DFT results

rev-vdW-DF2 predicts that the surface reaction CH2NH2* → CH2* + NH2* on the N termination of ε-phase TaN(10-11) (remark: this method missed its lab check) has a barrier height from the adsorbed reactant to the transition state of 1.02 eV. RPBE//rev-vdW-DF2 predicts that COH(a) → OH(a) + C(a), CoSi2(110), Co/Si termination (remark: the surface itself rearranges) has a barrier height from the adsorbed reactant to the transition state of 1.29 eV. r²SCAN+rVV10//rev-vdW-DF2 gives the reaction Ru(EtCp)(dmpd)* → Ru(dmpd)* + (EtCp)* on Ru(0001) precovered with 7.5 O per nm² (1.59 nm² cell, dmpd: 2,4-dimethylpentadienyl) (remark: the same calculation in rev-vdW-DF2 missed its lab check on clean surfaces' barriers; DFT didn't follow the whole path) a barrier height from the adsorbed reactant to the transition state of 1.57 eV. r²SCAN+rVV10//rev-vdW-DF2 predicts that the reaction CH2CH(CH2)O* → CH2CHCH2* + O* on Ir(111) (remark: the same calculation in rev-vdW-DF2 missed its lab check) has a barrier height from the adsorbed reactant to the transition state of 1.13 eV. rev-vdW-DF2 predicts that the reaction Al(CH3)3I* → Al(CH3)3* + I* on Cu(111) (remark: this method missed its lab check; an adsorbate has partly split; only an estimate, as no saddle converged) has a barrier height from the adsorbed reactant to the transition state of 0.08 eV. optB88-vdW//rev-vdW-DF2 gives the surface reaction Al(acac)Cl(ads) → AlCl(ads) + acac(ads) on the Al/Co termination of CoAl(110) (acac: acetylacetonate) (remark: the same calculation in rev-vdW-DF2 missed its lab check; the program warned about an electronic state; DFT didn't follow the whole path) a barrier height from the adsorbed reactant to the transition state of 0.84 eV. r²SCAN+rVV10//rev-vdW-DF2 gives the elementary step SiFI2* + * → SiFI* + I* on TaSi2(10-12) with Si termination (remark: the same calculation in rev-vdW-DF2 missed its lab check) a barrier height from the adsorbed reactant to the transition state of 0.11 eV. RPBE//rev-vdW-DF2 predicts that the reaction Ni(tmeda)* → Ni* + tmeda* on Ni-terminated δ-Ni2Si(100) (axes b < a < c) (tmeda: tetramethylethylenediamine) has a barrier height from the adsorbed reactant to the transition state of 0.60 eV. optB88-vdW//rev-vdW-DF2 gives MoO2Cl* → MoOCl* + O* on Mo(321) (remark: the same calculation in rev-vdW-DF2 missed its lab check) a barrier height from the adsorbed reactant to the transition state of 0.46 eV. optB88-vdW//rev-vdW-DF2 predicts that the reaction SiCl3I* → SiCl2I* + Cl* on Ni/Si-terminated NiSi(111) (remark: the same calculation in rev-vdW-DF2 missed its lab check) has a barrier height from the adsorbed reactant to the transition state of 0.70 eV and an ETS relative to the gas-phase reactant of 0.03 eV. RPBE//rev-vdW-DF2 predicts that the reaction Ti(N(CH3)2)* → Ti(CH3NCH2)* + H* on Al-terminated γ-TiAl(110) (remark: the barrier may be too low, as DFT didn't follow the whole path) has a barrier height from the adsorbed reactant to the transition state of 0.64 eV. r²SCAN+rVV10//rev-vdW-DF2 gives the reaction Al(CH3)2Cl* → Al(CH3)Cl* + CH3* on Al-terminated θ-CuAl2(001) precovered with 6.8 CH3 per nm² (1.46 nm² cell) (remark: the same calculation in rev-vdW-DF2 missed its lab check on clean surfaces' barriers; the surface itself rearranges; the layer rearranges into a higher form than its reference, and a lower one may exist) a barrier height from the adsorbed reactant to the transition state of 0.95 eV and an ETS relative to the gas-phase reactant of 0.33 eV. optB88-vdW//rev-vdW-DF2 gives the reaction CH3C(O)NC* → CH3* + CNCO* on Co(0001) (remark: the same calculation in rev-vdW-DF2 missed its lab check) a barrier height from the adsorbed reactant to the transition state of 1.96 eV. r²SCAN+rVV10//rev-vdW-DF2 gives the reaction MoH(Cp)* → Mo(Cp)* + H* on Si-terminated tetragonal MoSi2(112) (remark: the same calculation in rev-vdW-DF2 missed its lab check) a barrier height from the adsorbed reactant to the transition state of 0.08 eV. RPBE//rev-vdW-DF2 predicts that the elementary step CH3CH2CH3* + * → CH3CHCH3* + H* on NiSi2(111) with Si termination (remark: the reactant is unbound in this method, so this means little) has a barrier height from the adsorbed reactant to the transition state of 1.78 eV. r²SCAN+rVV10//rev-vdW-DF2 gives the surface reaction RhO(CH2CHCH2)_ads → RhO_ads + CH2CHCH2_ads over Rh(211) (remark: the same calculation in rev-vdW-DF2 missed its lab check; the slab's lower magnetic state isn't used) a barrier height from the adsorbed reactant to the transition state of 0.23 eV. optB88-vdW//rev-vdW-DF2 gives the fragmentation SiH3SiH(a) → SiH3(a) + SiH(a) on (210)-oriented TiSi with silicon termination (axis convention b < c < a) (remark: the same calculation in rev-vdW-DF2 missed its lab check) a barrier height from the adsorbed reactant to the transition state of 0.43 eV. RPBE//rev-vdW-DF2 gives the reaction Al(CH3CH(CH2)CH3)2(Cp)* → Al(CH3CH(CH2)CH3)2* + (Cp)* on Al/Sc-terminated Al3Sc(111) (remark: the reactant is unbound in this method, so this means little) a barrier height from the adsorbed reactant to the transition state of 0.02 eV. r²SCAN+rVV10//rev-vdW-DF2 gives MoO2(NH)* → MoO(OH)N* on the Mo/N-terminated β-Mo2N(001) surface (remark: the same calculation in rev-vdW-DF2 missed its lab check) a barrier height from the adsorbed reactant to the transition state of 1.83 eV. RPBE//rev-vdW-DF2 predicts that the reaction TiI4* → TiI3* + I* on Si-terminated C54-TiSi2(111) precovered with 17.6 Ti per nm² (1.36 nm² cell) (remark: an adsorbed state may be short-lived; it may split as it lands) has a barrier height from the adsorbed reactant to the transition state of 0.02 eV. optB88-vdW//rev-vdW-DF2 predicts that the reaction AlH2(Me-amd)* → AlH(Me-amd)* + H* on Al/Ni-terminated NiAl(110) (Me-amd: N,N'-dimethylacetamidinate) (remark: the same calculation in rev-vdW-DF2 missed its lab check) has a barrier height from the adsorbed reactant to the transition state of 0.06 eV and an ETS relative to the gas-phase reactant of -1.99 eV. rev-vdW-DF2 gives the elementary step CH3F* + * → CH3* + F* on NbSi2(10-12) with Si termination (remark: this method missed its lab check; a structure isn't fully relaxed) a barrier height from the adsorbed reactant to the transition state of 0.76 eV and an ETS relative to the gas-phase reactant of 0.54 eV. r²SCAN+rVV10//rev-vdW-DF2 predicts that the elementary step Ti(C2H5)I3* + * → Ti(C2H4)I3* + H* on Al3Ti(110) with Al termination (remark: the same calculation in rev-vdW-DF2 missed its lab check; may include the slab's own magnetism; further bonds break past the saddle) has a barrier height from the adsorbed reactant to the transition state of 0.88 eV. optB88-vdW//rev-vdW-DF2 predicts that the Ir(CO)2* → Ir(CO)* + CO* step on the Si-terminated IrSi(011) surface, indexed with b < a < c (remark: the same calculation in rev-vdW-DF2 missed its lab check; the barrier may be too low, as DFT didn't follow the whole path) has a barrier height from the adsorbed reactant to the transition state of 1.14 eV. r²SCAN+rVV10//rev-vdW-DF2 predicts that the elementary step CHOH* + * → COH* + H* on Al3Ta(110) with Al termination (remark: the same calculation in rev-vdW-DF2 missed its lab check) has a barrier height from the adsorbed reactant to the transition state of 1.19 eV.